DFT results

According to r2SCAN+D4, InAsO4 (I41/amd) (remark: doubtful: it includes the strain energy of another functional's geometry) has a formation energy per atom of -1.61 eV/atom. In the lab, InAsO4 (phase not stated) shows a formation enthalpy of -233.8 kcal/mol (298 K).

According to r2SCAN+D4, LiLa2CuO2S2 (P-4m2) has a formation energy per atom of -2.57 eV/atom.